Computed values

- TiSrO₃ (space group P4mm): GGA-PBE lowest optical phonon frequency at Γ (imaginary shown as negative) -69.27 cm-1, relative permittivity εr (electronic contribution, averaged over directions) 5.993, polarization-averaged long-wavelength refractive index 2.448, birefringence Δn (ne − no) -0.101; vs lab value: TiSrO3 (Pm-3m): refractive index 2.409 (single crystal, at 589 nm); TiSrO3 (perovskite, Pm-3m): electronic permittivity 5.2; TiSrO3 (phase not stated): size of the birefringence 0.0024 (single crystal, fully 18O-substituted, approximate low-temperature maximum, under 1.40 kV/cm along [110], rotating analyzer)
- CdZnS2 (space group P3m1), +0.75% uniaxial strain along [1-100]: GGA-PBE lowest optical phonon frequency at Γ (imaginary shown as negative) 53.08 cm-1
- TaH₂ (space group Fm3̄m): CHGNet 0.3.0 (machine-learned potential) lowest optical phonon frequency at Γ (imaginary shown as negative) 943.3 cm-1
- HgCd₂SSe₂ (space group I4̄m2): SevenNet-l3i5 (machine-learned potential) lowest optical phonon frequency at Γ (imaginary shown as negative) 28.82 cm-1